First-principles data

PBEsol run on Ti10PtSb5 (I422), neutral Ti vacancy (15-fold site), 32-atom cell finished: density of states within about 0.4 eV of the Fermi level = 1.002 states/eV per atom
r²SCAN+rVV10 run on MnCo5Al4 (P4/mmm), neutral Al vacancy (site 2 of 2), 40-atom cell finished: density of states within about 0.4 eV of the Fermi level = 0.525 states/eV per atom, spin polarisation near the Fermi level = 24.80 %, largest spin moment on one atom = 3.207 μB
HSE06 run on La8GeSe7 (No. 139) finished: density of states within about 0.4 eV of the Fermi level = 0.430 states/eV per atom
vdW-DF3-opt1 run on fluorite-type PtSn2, Cu(Pt) defect, with 12.5% copper finished: density of states within about 0.4 eV of the Fermi level = 0.383 states/eV per atom
r2SCAN run on CuHfP2 (No. 129) finished: density of states within about 0.4 eV of the Fermi level = 0.255 states/eV per atom
WC run on Heusler FeCo2Ga finished: density of states within about 0.4 eV of the Fermi level = 0.523 states/eV per atom, spin polarisation near the Fermi level = -18.16 %, largest spin moment on one atom = 2.647 μB
PBEsol run on Hf2AgCu (No. 99), Ni(Ag) defect, 1 out of 8 finished: density of states within about 0.4 eV of the Fermi level = 0.525 states/eV per atom
r2SCAN run on IrRh6Pd (No. 123) finished: density of states within about 0.4 eV of the Fermi level = 1.261 states/eV per atom
LAK run on rock-salt titanium(III) nitride (No. 225) finished: density of states within about 0.4 eV of the Fermi level = 0.404 states/eV per atom
TASK run on TiNi2Al3 (P4/mmm), Mn substituting for Ti, 1 in 4 finished: density of states within about 0.4 eV of the Fermi level = 0.401 states/eV per atom, spin polarisation near the Fermi level = -2.34 %, net spin moment of the cell = 2.72 μB, largest spin moment on one atom = 3.665 μB
PBEsol run on Nb4CoPtAl6 (No. 164) finished: density of states within about 0.4 eV of the Fermi level = 0.560 states/eV per atom, energy of mixing from Nb2CoAl3 and Nb2PtAl3 in the P63/mmc structure = -1.584 meV/atom
HSE06 run on B2 cobalt monoaluminide finished: density of states within about 0.4 eV of the Fermi level = 0.227 states/eV per atom
r²SCAN+D3(BJ) run on ZrTaSeTe3 (No. 156), Ta(Zr)^0 defect, calculated in a cell of 24 atoms finished: density of states within about 0.4 eV of the Fermi level = 0.469 states/eV per atom
LDA run on V2Co3NiSi6 (No. 160), Va(Co)^0 defect (site 3 of 3), calculated in a cell of 36 atoms finished: density of states within about 0.4 eV of the Fermi level = 0.507 states/eV per atom
HSE06 run on Y3Rh3In2 (P63/mcm), Ag substituting for In, 1 in 8 finished: density of states within about 0.4 eV of the Fermi level = 0.511 states/eV per atom
PBEsol run on ZrTiV2N4 (No. 160) finished: density of states within about 0.4 eV of the Fermi level = 0.593 states/eV per atom
rVV10 run on TaMo3Se8 (No. 25), Cl(Se) defect (site 3 of 4), 1 out of 16 finished: density of states within about 0.4 eV of the Fermi level = 0.439 states/eV per atom
optPBE-vdW run on TiZrCN (No. 99) finished: density of states within about 0.4 eV of the Fermi level = 0.277 states/eV per atom
PBEsol run on Ru3PtZn (No. 15) finished: density of states within about 0.4 eV of the Fermi level = 0.946 states/eV per atom, shear modulus (Hill average) = 128.2 GPa, Young's modulus (Hill average) = 333.6 GPa, highest zone-centre vibration of the computed cell = 241.4 cm⁻¹, Poisson's ratio (Hill average) = 0.300, longitudinal speed of sound in a polycrystal = 5.724 km/s
TM run on CuGa5 (I4/mcm), neutral Cu interstitial, 24-atom cell finished: density of states within about 0.4 eV of the Fermi level = 0.336 states/eV per atom
HSE06+D3(BJ) run on Hf5S2Se6Te2 (No. 156), Va(Te)^0 defect (site 2 of 2), calculated in a cell of 45 atoms finished: density of states within about 0.4 eV of the Fermi level = 0.225 states/eV per atom
r²SCAN+SOC run on cubic Zr2C (Fd-3m) finished: density of states within about 0.4 eV of the Fermi level = 0.390 states/eV per atom
LDA run on Mo2GeSi3 (No. 99), Pb(Ge) defect, 1 out of 4 finished: density of states within about 0.4 eV of the Fermi level = 0.182 states/eV per atom
r²SCAN+SOC run on Au5Ag7 (No. 25), Va(Ag)^0 defect (site 2 of 5), calculated in a cell of 36 atoms finished: density of states within about 0.4 eV of the Fermi level = 0.273 states/eV per atom
WC run on FeCo3Ni8 (No. 162) finished: density of states within about 0.4 eV of the Fermi level = 1.152 states/eV per atom, spin polarisation near the Fermi level = -61.99 %, largest spin moment on one atom = 2.732 μB
r2SCAN run on Nb2RhCo (No. 123), Va(Nb)^0 defect, calculated in a cell of 32 atoms finished: density of states within about 0.4 eV of the Fermi level = 0.919 states/eV per atom
r2SCAN run on Zr5FeSb3 (No. 193), Pb(Sb) defect, 1 out of 12 finished: density of states within about 0.4 eV of the Fermi level = 0.608 states/eV per atom, spin polarisation near the Fermi level = 6.06 %, net spin moment of the cell = 6.396 μB, largest spin moment on one atom = 2.459 μB
PBEsol run on Y5TiN6 (No. 12), P(N) defect (site 1 of 2), 1 out of 18 finished: density of states within about 0.4 eV of the Fermi level = 0.163 states/eV per atom
PBEsol run on La3Cu2Al3 (No. 11), Zn(Cu) defect, 1 out of 8 finished: density of states within about 0.4 eV of the Fermi level = 0.755 states/eV per atom
r2SCAN run on Mg2Ag3In (No. 65), Va(Ag)^0 defect (next to 6 Ag, 3 In and 5 Mg), calculated in a cell of 36 atoms finished: density of states within about 0.4 eV of the Fermi level = 0.234 states/eV per atom
r²SCAN+rVV10 run on NiPt (No. 12), Zn(Ni) defect (next to 4 Ni and 8 Pt), 1 out of 16 finished: density of states within about 0.4 eV of the Fermi level = 0.958 states/eV per atom, spin polarisation near the Fermi level = -50.04 %, net spin moment of the cell = 17.17 μB, largest spin moment on one atom = 1.024 μB
r2SCAN run on Ca3AuIn3Ge2 (No. 157), Va(Ge)^0 defect, calculated in a cell of 27 atoms finished: density of states within about 0.4 eV of the Fermi level = 0.235 states/eV per atom